Calculated properties

At the PBEsol on r²SCAN+rVV10 geometries level, a BaTiO$_3$–BaZrO$_3$ perovskite superlattice with (110) orientation (2 and 2 cation planes in turn, stress-free, space group Pma2, pseudocubic axes a ≤ b) (remark: not checked against measurements) shows a mean Born effective charge of Ba along a of 2.74 e, a mean Born effective charge of Ba along b of 2.74 e, a mean Born effective charge of Ba along c of 2.82 e, a mean Born effective charge of Ti along a of 6.32 e, a mean Born effective charge of Ti along b of 6.32 e and a mean Born effective charge of Ti along c of 4.97 e.